compound	space group	system	method	first-step mass gain due to Li uptake [%]
In₃Li₇Rh₆	R3̄m	species: Li	DFT (r2SCAN)	1.4